the reaction Ru(CH2CHCHCH2)(PhEt)* → Ru(cyclo[C(CHCH3)CHCHCHCHCH])(CH2CHCHCH2)* + H* on Ru(0001) precovered with 7.5 CO per nm², 1.59 nm² cell, PhEt: ethylbenzene by RPBE//rev-vdW-DF2 (remark: an adsorbate's ring lies on the surface, and has nearly left its metal; an adsorbed state may be short-lived; the reactant is unbound in this method, so this means little) => activation barrier from the adsorbed reactant 0.75 eV